Computed values

a-InGaZnO4 (low density, 4.75 g/cc), Ga atom (neighbours O at 1.83, 1.86 and 1.89 Å; H at 1.54 Å; nearest metal Ga at 3.06 Å; 1.54 Å from the defect) at interstitial H (charge -1; as H on metal; nearest metals Ga at 1.5 Å and In at 3.3 Å) | LAK ΔSCF on r2SCAN geometries (remark: not checked against measurements; a learned potential made the glass; usually not the lowest form at this charge; without the cell's charged background, about 0.2 eV higher per unit of positive charge) | Ga 2p core-level binding energy shift relative to the Ga average in the defect-free film: -0.19 eV
SnS-type GeSe monolayer, at -2% strain along the zigzag axis with the other axis held, in a form with the polar displacement turned along the zigzag axis, on the polar form's lattice | DFT-r2SCAN (remark: not checked against measurements; the gap closes away from the polar form, so it's sensitive to the k-mesh) | E_tot w.r.t. the polar form: 740.67 meV per 4-atom cell
a-In–Ga–Zn–O with cation ratio In:Ga:Zn = 2:1:2, In atom (bonded to 6 O; 3.45 Å from the defect) at interstitial H (charge -1; as a hydroxyl; nearest metals Zn at 2.3 Å, Zn at 2.4 Å, In at 2.5 Å, In at 2.7 Å and In at 3.3 Å) | DFT-r2SCAN (remark: such values missed their lab check, which had only other elements; a learned potential made the glass; metals trap two of the electrons, and in HSE06 such forms are almost never as stable as charge +1; includes a lasting rearrangement of the glass) | ¹¹⁵In NMR quadrupolar coupling parameter C_Q: -230 MHz | electric field gradient asymmetry parameter: 0.24
defect complex of an oxygen vacancy and an added sulfur atom near the a-HfO2/a-In2O3 heterointerface, z = 0.6 Å into amorphous In2O3, with z = 0 at interface 1 | DFT-HSE06 (remark: one site in one model; a lower structure may be missing; includes a wider rearrangement of the stack; not checked against measurements) | energy released on binding a free S atom, with the defect in charge state +2 both before and after: 2.30 eV
reaction AlH2(N(CH3)3)* → AlH2* + N(CH3)3* on Al-terminated γ-TiAl(110) | harmonic transition-state theory on r2SCAN+rVV10//rev-vdW-DF2 (remark: the same calculation in rev-vdW-DF2 missed its lab check on barriers; the slab's lower magnetic state isn't used) | log10(k_1/s⁻¹), forward step, T = 200 °C: 6.1 | log10(k_1/s⁻¹), forward step, T = 300 °C: 7.4 | log10(k_1/s⁻¹), forward step, T = 400 °C: 8.3 | log10 of the backward rate constant in site⁻¹ s⁻¹ at 300 °C and unit coverages: 7.9
amorphous SiO2 with a surface OH concentration of 4.1 × 10¹⁴ cm⁻², etch step (*O)2SiF2 + HCl(g) → (*O)SiClF2 + *OH (HCl breaking the Si-O back bond), starting geometry around one Si atom: Si-F bonds of 1.58 and 1.58 Å, Si-O bonds of 1.59 and 1.61 Å, in a cell of 1.45 nm² | transition-state theory on r2SCAN+rVV10 (remark: this method missed its lab check on barriers; one patch of a glass that a learned potential made; one site of one small amorphous model; the reference surface relaxed to a lower form; the surface is metastable, as it has a lower form) | base-10 logarithm of the forward rate per unoccupied site in s⁻¹, from the gas at 1 Torr, 25 °C: -15.1 | base-10 logarithm of the forward rate per unoccupied site in s⁻¹, from the gas at 1 Torr, 250 °C: -7.7 | base-10 logarithm of the forward rate per unoccupied site in s⁻¹, from the gas at 1 Torr, 600 °C: -3.7 | common logarithm of the elementary-step rate constant in s⁻¹ at 25 °C, referenced to the adsorbed state: -10.8 | common logarithm of the elementary-step rate constant in s⁻¹ at 250 °C, referenced to the adsorbed state: -1.2 | common logarithm of the elementary-step rate constant in s⁻¹ at 600 °C, referenced to the adsorbed state: 3.8
reaction CHCHC* → C2H2* + C* on Al-terminated θ-CuAl2(001) | r2SCAN+rVV10//rev-vdW-DF2 (remark: the same calculation in rev-vdW-DF2 missed its lab check) | E_a from the adsorbed reactant: 1.04 eV
strained Ge(001)-2x1:H (+1.5% in-plane, negative for compression), reaction H* + H* → H2(g) (recombinative desorption) with one atom from each of two neighbouring top atoms that aren't dimerised (GeH-H and GeH-H), 2.64 nm² simulation cell | HSE06-D3(BJ)//r2SCAN+rVV10 with a ωB97M-V cluster correction (remark: not checked against measurements) | energy of reaction to the separated products: 0.08 eV | reaction energy to the adsorbed products, before desorption: 0.06 eV | desorption energy of the gaseous product: 0.02 eV